| Crystal | Space group | Case | Functional | Result |
|---|---|---|---|---|
| orthorhombic WV2Ti | Immm | - | DFT-PBEsol | density of states within about 0.2 eV of the Fermi energy 1.351 states/eV per atom; Fermi velocity averaged over the Fermi surface 3.204 10⁵ m/s; isotropic shear modulus μ (Hill approximation) 68.70 GPa; Hill-averaged Young's modulus 184.2 GPa; Poisson's ratio from the Hill-averaged bulk and shear moduli 0.341; longitudinal acoustic velocity (polycrystalline average) 5.450 km s⁻¹ |
| rhombohedral Ga6InAs7 | R3m | biaxially strained by -1.6% in the (0001) plane | DFT-PBEsol | V/N 22.9 A^3/atom |
| tetragonal CoTlAgCl4 | I-4 | spin-parallel state | DFT-r2SCAN | magnetic moment 0.43 μB per atom |
| rhombohedral Sb6MoO12 | R-3 | - | DFT-PBEsol | V/N 15.2 A^3/atom |